Simulation summary

1. Cu, (001) film, about 7 Å thick, with Ru for the outermost Cu: GGA-PBEsol work function 5.38 eV